ScPd5Zn4 in P4/mmm, (110) surface, 9.0 Å film by DFT (r2SCAN) → D(E) averaged from about 0.2 eV below to about 0.2 eV above E$_F$ 0.322 states/eV per atom
MgHfBi in P4/nmm by DFT (LDA) → D(E) averaged from about 0.2 eV below to about 0.2 eV above E$_F$ 0.321 states/eV per atom
NbPd$_2$ in Immm, (010) surface plane, film 7.8 angstroms in thickness by BLYP → D(E) averaged from about 0.2 eV below to about 0.2 eV above E$_F$ 0.888 states/eV per atom
Ni$_6$Zn$_2$N in Fm$\bar{3}$m, (111) surface plane, film 16.6 angstroms in thickness by hybrid DFT (HSE06) → D(E) averaged from about 0.2 eV below to about 0.2 eV above E$_F$ 0.341 states/eV per atom
Mn3B4 in Immm, (100) surface, 7.3 Å film by DFT (r2SCAN) → D(E) averaged from about 0.2 eV below to about 0.2 eV above E$_F$ 0.338 states/eV per atom, spin polarization around the Fermi energy -18.73 %, highest spin magnetic moment among all atomic sites 3.709 Bohr magnetons
HfZrSbAs in P-3m1 by vdW-DF3-opt1 → D(E) averaged from about 0.2 eV below to about 0.2 eV above E$_F$ 0.272 states/eV per atom
O3-sodium titanium disulfide in R$\bar{3}$m, (11$\bar{2}$0) surface plane, film 13.9 angstroms in thickness by DFT (PBEsol) → D(E) averaged from about 0.2 eV below to about 0.2 eV above E$_F$ 0.504 states/eV per atom
BaIr$_4$In$_6$, film with its surfaces parallel to the (001) planes, thickness ≈ 10 Å, indices referred to the ordered cell, Ga substituted for the outermost In by mBEEF → D(E) averaged from about 0.2 eV below to about 0.2 eV above E$_F$ 0.641 states/eV per atom